Computed values

compound, space group, system, theory, remark, specific surface energy [J/m²], lab value
trigonal AgCu (11-20), "P3m1, #156", 5.5 Å film, DFT-r2SCAN, doubtful: it includes the strain energy of another functional's geometry, 1.2, -
4H-silver (0001), "P6_3/mmc, #194", 11.7 Å film, DFT-PBE, -, 0.8, Ag (Fm-3m): mean surface energy 1.14 J/m²
GaAlNAs, P3m1, "(11-20) surface, 5.3 Å film", DFT-PBEsol, -, 0.5, -
rhombohedral NaMoSO (11-20), "R3m, #160", 7.6 Å film, PET-MAD-S 1.6 (machine-learned potential), "doubtful: the cells may differ in a second way, such as a distortion that only some of them made, so their differences needn't come from the stated change", 0.1, -
hexagonal Ge3C (11-20), "P-6m2, #187", 3.6 Å film, DFT-r2SCAN, doubtful: it includes the strain energy of another functional's geometry, 0.3, -
orthorhombic W2MoSi6 (001), "Immm, #71", 14.5 Å film, PET-OMat-S (machine-learned potential), -, 2.6, -
B20 cobalt monosilicide (001), -, 4.4 Å film, DFT-PBE, doubtful: it includes the strain energy of another functional's geometry, 2.1, -
CuPt-ordered In0.5Ga0.5As (11-20), -, 12.5 Å film, PBEsol+D3, doubtful: it includes the strain energy of another functional's geometry, 0.8, -
Sr, Im-3m, "(110) surface, 9.9 Å film", PW91, doubtful: it includes the strain energy of another functional's geometry, 0.4, -
orthorhombic TaW (110), "Cmme, #67", 9.2 Å film, PET-OMAD-S (machine-learned potential), -, 3.2, -
rock-salt TiN, Fm-3m, "(001) surface, 10.5 Å film", PET-MAD-S 1.6 (machine-learned potential), -, 1.3, -
aluminum nitride (AlN), -, "(10-10) surface plane, 16.1 Å film", DFT (LDA), -, 2.5, -
tetragonal gamma-lithium aluminate (001), -, 9.4 Å film, MACE-MPA-0 (machine-learned potential), -, 1.5, -
eta-AuSn4, Ccce, "(001) surface, 13.1 Å film", PET-MAD-S 1.6 (machine-learned potential), -, 0.4, -
Au4Ag, R-3m, "(10-11) surface, 5.0 Å film", DFT-PBE, -, 0.8, -
Ta2O5, Cmmm, "(010) surface, 13.0 Å film", SevenNet-l3i5 (machine-learned potential), -, 0.7, -
SnWO4, I41md, "(110) surface, 9.5 Å film", SevenNet-l3i5 (machine-learned potential), -, 1.3, -
cubic HfNF (110), "F-43m, #216", 9.1 Å film, PET-OMAD-S (machine-learned potential), -, 1.1, -
rock-salt SnSe, Fm-3m, "(001) surface, 12.0 Å film", RPBE, -, 0.1, -
C40 chromium disilicide (0001), -, 6.4 Å film, DFT-PBE, doubtful, 1.9, -
rhombohedral copper gallium telluride (CuGaTe2), "R-3m, #166", "(11-20) surface plane, 8.1 Å film", DFT-PBE, -, 0.3, -
Pd2InAs, Pmn21, "(100) surface, 3.5 Å film", DFT-PBEsol, doubtful: it includes the strain energy of another functional's geometry, 1.0, -
NbW2, I4/mmm, "(100) surface, 4.8 Å film", DFT-PBE, -, 3.6, -
HfZrO4, Pc, "(010) surface, 5.0 Å film", DFT-PBEsol, -, 1.7, -
rhombohedral TiCrC2 (11-20), "R-3m, #166", 8.8 Å film, SevenNet-l3i5 (machine-learned potential), -, 2.5, -
tetragonal ordered Mg0.5Hg0.5S (110), "P4/mmm, #123", 8.1 Å film, DFT (LDA), doubtful: it includes the strain energy of another functional's geometry, 0.6, -
GeSi2N4, P21/m, "(010) surface, 7.4 Å film", optB88-vdW, doubtful: it includes the strain energy of another functional's geometry, 2.7, -
orthorhombic TiVSi4 (010), "Amm2, #38", 7.0 Å film, DFT-PBEsol, doubtful: it includes the strain energy of another functional's geometry, 2.0, -
tetragonal Mo2Cr (110), "I4/mmm, #139", 6.5 Å film, DFT-PBE, doubtful, 2.9, -
tetragonal Mo3B2 (100), "P4/mbm, #127", 12.0 Å film, DFT-PBE, -, 3.1, -
monoclinic ordered Sb2S1.5Te1.5 (010), "C2/m, #12", 4.1 Å film, revPBE, doubtful: it includes the strain energy of another functional's geometry, 0.1, -
trigonal SrMg2FeH8 (10-10), "P-3m1, #164", 11.7 Å film, MS2, doubtful: it includes the strain energy of another functional's geometry, 0.5, -